orthorhombic Au2Li2Mg6Ba (space group No. 38)
functional: PBEsol
formation energy from the elements: -0.3 eV/atom